{"formula": "antifluorite Be2B", "xc": "r2SCAN meta-GGA", "reflectance (450 nm) [%]": 95, "reflectance (550 nm) [%]": 96, "reflectance (633 nm) [%]": 96, "reflectance (650 nm) [%]": 96}
{"formula": "Ca2RhPd3Ge4", "sg": "P-4m2", "xc": "r2SCAN meta-GGA", "reflectance (450 nm) [%]": 50, "reflectance (550 nm) [%]": 64, "reflectance (633 nm) [%]": 65, "reflectance (650 nm) [%]": 64}